* SnSiGeN4 (P21/m): DFT-PBEsol E_mix (ref. Si2GeN4 and Sn2GeN4, both P21/m) 38.11 meV/atom